DFT results

We ran r2SCAN on V3Mn [R-3m] and found that its net magnetization is 0.00 μ_B/atom.
We ran r²SCAN+U+rVV10 on Co2HfSnO6 [R3] and found that its volume is 11.3 Å³/atom.
When GaAlO3 [Pna2_1] is calculated with the RPA on formation and cohesion (on r²SCAN's orbitals), the RPA cohesive energy is 5.41 eV per atom and the formation energy in the random phase approximation is -2.75 eV per atom.
When Nb7Ge [P4/nmm] is calculated with r2SCAN, the calculated density is 8.50 g/cm^3, the decomposition energy (negative if stable) is 66 meV per atom, the cohesive energy per atom is 6.24 eV per atom and the DOS at EF is 1.03 per eV per atom.